Computed values

SrLaAg2Sb2 (P-3m1); DFT (PBEsol); mean density of states in a window of roughly ±0.2 eV centred on E<sub>F</sub> 0.384 states/eV per atom; polycrystalline shear modulus in the Voigt-Reuss-Hill approximation 30.76 GPa; Young's modulus (Voigt–Reuss–Hill average) 78.17 GPa; elastic constant C<sub>11</sub> 125.3 GPa; elastic constant C<sub>12</sub> 49.53 GPa; elastic constant C<sub>13</sub> 37.85 GPa
TaW2Ru (F-43m); DFT (PBEsol); E<sub>form</sub> -0.03 eV/atom
Cr<sub>3</sub>Al (Fm-3m); OFR2 (remark: doubtful); mean density of states in a window of roughly ±0.2 eV centred on E<sub>F</sub> 0.257 states/eV per atom; mean Fermi speed 2.466 10⁵ m/s; spin polarization P close to the Fermi level -67.83 %; maximum local spin moment 2.357 μ_B
Cs<sub>3</sub>Au<sub>2</sub>I (Immm); DFT (PBEsol) (remark: without LO-TO splitting); highest-frequency Γ mode without LO–TO splitting 85 cm^-1
Pt<sub>5</sub>Au (P4/mmm); RPA@r2SCAN; E<sub>form</sub> 0.01 eV/atom
Pd<sub>5</sub>Al<sub>7</sub> (I4mm); vdW-DF; theoretical E<sub>gap</sub> 0.00 eV
YRhCuZn (F-43m), in the YRhPdZn lattice; hybrid DFT (HSE06); theoretical E<sub>gap</sub> 0.00 eV
SeOF2 (P21/m), at 4 GPa; vdW-DF3-opt1 (remark: without LO-TO splitting); highest-frequency Γ mode without LO–TO splitting 992 cm^-1
Cs2LiIrCl6 (Fm-3m); PET-MAD-S 1.6 (machine-learned potential); E<sub>form</sub> -1.66 eV/atom
beryllium oxide (F-43m); DFT (r2SCAN) (remark: without LO-TO splitting); highest-frequency Γ mode without LO–TO splitting 701 cm^-1; vs experiment: BeO (bromellite, P63mc): highest zone-centre phonon = 1097 cm⁻¹ (Raman)
CsMgAs (P4/nmm); DFT (PBEsol); E<sub>form</sub> -0.69 eV/atom
CaSc<sub>2</sub>ZrO<sub>6</sub> (R-3); DFT (PBEsol); V/N 13.9 Å³/atom
AgSr<sub>2</sub>LaSe<sub>4</sub> (P2/m); HISS; lowest zone-center optical phonon frequency (negative if imaginary) -25.89 cm^-1
La2NiPd3As4 (C222); DFT (r2SCAN); mass per unit volume 8.346 g cm⁻³; mean NN distance 2.618 angstrom; lattice parameter along the a axis 6.078 angstrom; unit cell dimension b 10.28 angstrom; unit cell dimension c 6.083 angstrom; mean interatomic distance between nickel and its 4 nearest neighbouring atoms 2.419 angstrom
Ti<sub>2</sub>CuAl (P4/mmm); SOGGA11; V/N 16.0 Å³/atom
Ag<sub>3</sub>VS<sub>3</sub>Se (R3m); DFT (PBEsol); m<sub>h</sub>* (harmonic average over directions) 0.650 m0; polycrystalline shear modulus in the Voigt-Reuss-Hill approximation 11.74 GPa; Young's modulus (Voigt–Reuss–Hill average) 31.04 GPa; elastic constant C<sub>11</sub> 45.91 GPa; elastic constant C<sub>12</sub> 20.97 GPa
Mg<sub>2</sub>PtCu (Fm-3m); EAM (force field); K<sub>0</sub> 107 GPa
Zr<sub>4</sub>RhCu (Cmmm); hybrid DFT (HSE06); V/N 19.2 Å³/atom
Ta2BP (P63/mmc); hybrid DFT (HSE06) (remark: without LO-TO splitting); highest-frequency Γ mode without LO–TO splitting 674 cm^-1
Rh6AsP3 (Fmm2); DFT (PBEsol); V/N 14.0 Å³/atom
Nb2Ti3Mn (R-3m); HSEsol; theoretical E<sub>gap</sub> 0.00 eV
SrLaIr<sub>4</sub> (F-43m); DFT (PBEsol); K<sub>0</sub> 181 GPa
LaAt<sub>3</sub> (Cmcm); rev-vdW-DF2; lowest zone-center optical phonon frequency (negative if imaginary) 34.69 cm^-1
V3As (Pm-3n), on the lattice of V3P; DFT (r2SCAN) (remark: doubtful: the average over energy may be far from the value at the Fermi level itself, and can even change the other way); mean density of states in a window of roughly ±0.2 eV centred on E<sub>F</sub> 0.491 states/eV per atom
RuO2 (P42/mnm), -1.5% biaxial strain in the (001) plane; hybrid DFT (HSE06); mean density of states in a window of roughly ±0.2 eV centred on E<sub>F</sub> 0.173 states/eV per atom; E<sub>strained</sub> − E<sub>unstrained</sub> 7.353 meV per atom; direction-averaged in-plane stress σ<sub>ip</sub> (positive for tension) -7.836 GPa
L10 CoPt (P4/mmm); hybrid DFT (HSE06) (remark: doubtful: the cell isn't fully relaxed); lowest zone-center optical phonon frequency (negative if imaginary) 171.8 cm^-1
FrLi<sub>3</sub>S<sub>2</sub> (P-3m1); r2SCAN+D4+SOC; theoretical E<sub>gap</sub> 2.92 eV
CuAu-ordered copper aluminum diselenide; r2SCAN+D3(BJ)-ATM; relative energy vs. the I-42d polymorph 99.72 meV per atom
ScPt<sub>2</sub>Ga (P6<sub>3</sub>/mmc); DFT (PBEsol); lowest zone-center optical phonon frequency (negative if imaginary) 58.90 cm^-1
GaB<sub>4</sub>P<sub>4</sub>Sb (Imm2); PET-OMAD-S (machine-learned potential); lowest zone-center optical phonon frequency (negative if imaginary) 90.94 cm^-1
CaSn<sub>2</sub>S<sub>3</sub> (I4/mmm); DFT (LDA); E<sub>form</sub> -1.12 eV/atom
CaAuZn<sub>3</sub> (I4mm); HSE12s; mean density of states in a window of roughly ±0.2 eV centred on E<sub>F</sub> 0.423 states/eV per atom